{"formula": "gas-phase protonolysis TS for PtF6 + HCOOH → Pt(HCOO)F5 + HF", "case": "reaction path with spin multiplicity 3", "xc": "ωB97X-D3(BJ)", "magnitude of the imaginary frequency [cm-1]": 159, "total Hirshfeld charge on the first reactant's atoms [e]": -0.32, "net spin population on the first reactant's atoms": 1.00}
{"formula": "first-order saddle point on the gas-phase ligand-exchange pathway from MoH2Cl2 + BH3 to MoH3Cl + BH2Cl", "case": "reaction path with spin multiplicity 3", "xc": "ωB97X-D3(BJ)", "magnitude of the imaginary frequency [cm-1]": 333, "Mo-B distance (additional bond between the two reactants) [Å]": 2.36, "Mo-B Mayer bond order (additional bond between the two reactants)": 0.44, "total Hirshfeld charge on the first reactant's atoms [e]": -0.06, "net spin population on the first reactant's atoms": 1.89}
{"formula": "first-order saddle point on the gas-phase ligand-exchange pathway from SiH3OCH3 + BH3 to SiH4 + BH2OCH3", "case": "on the singlet potential energy surface", "xc": "ωB97X-D3(BJ)", "magnitude of the imaginary frequency [cm-1]": 197, "Si-B distance (additional bond between the two reactants) [Å]": 2.34, "Si-B Mayer bond order (additional bond between the two reactants)": 0.23, "total Hirshfeld charge on the first reactant's atoms [e]": 0.09}
{"formula": "transition state of the gas-phase abstraction Sc(acac)3 + H → Sc(CH3C(O)CHC(CH2)O)(acac)2 + H2", "case": "doublet path; acac: acetylacetonate", "xc": "ωB97X-D3(BJ)", "magnitude of the imaginary frequency [cm-1]": 1490, "total Hirshfeld charge on the first reactant's atoms [e]": 0.00, "net spin population on the first reactant's atoms": 0.55}